ωB97M-V//ωB97X-D3(BJ) predicts that H atom loss from gas-phase H₂CS⁻ to give HCS⁻ (remark: not checked against measurements) has a ΔE_diss(0 K) of 3.54 eV.
ωB97M-V//ωB97X-D3(BJ) gives the gas-phase dissociation GeMe(NMe2)⁻ → GeMe + NMe2⁻ (remark: not checked against measurements) a ΔE_diss(0 K) of 2.81 eV.
ωB97M-V//ωB97X-D3(BJ) gives the gas-phase dissociation BrF4⁻ → BrF3 + F⁻ (remark: not checked against measurements) a ΔE_diss(0 K) of 3.03 eV.
ωB97M-V//ωB97X-D3(BJ) predicts that the gas-phase dissociation MgCl(OEt)⁻ → Mg(OEt) + Cl⁻ (remark: not checked against measurements) has a ΔE_diss(0 K) of 1.89 eV.
ωB97M-V//ωB97X-D3(BJ) gives the dissociation of SnH₂(OH)⁺ into SnH₂ and OH⁺ in the gas phase (remark: not checked against measurements) a ΔE_diss(0 K) of 8.24 eV.
ωB97M-V//ωB97X-D3(BJ) predicts that S atom loss from gas-phase WOS⁻ to give WO⁻ (remark: not checked against measurements) has a ΔE_diss(0 K) of 5.99 eV.
ωB97M-V//ωB97X-D3(BJ) predicts that O atom loss from gas-phase Hf(O)H₂⁻ to give HfH₂⁻ (remark: not checked against measurements) has a ΔE_diss(0 K) of 8.61 eV.
ωB97M-V//ωB97X-D3(BJ) gives the gas-phase dissociation Si(nBu)Cl3⁻ → Si(nBu)Cl2⁻ + Cl (remark: not checked against measurements) a ΔE_diss(0 K) of 2.82 eV.